First-principles data

Crystal & Symmetry & Theory & Magnetic moment [μB per atom] \\
\hline
VLiF3 & R3c & r2SCAN+U & 0.60 \\
AgLi & C2/m & r2SCAN & 0.00 \\
Ga4As2O9 & P321 & r2SCAN+rVV10 & 0.00 \\
USr7Ge8 & Cmm2 & PBE & 0.00 \\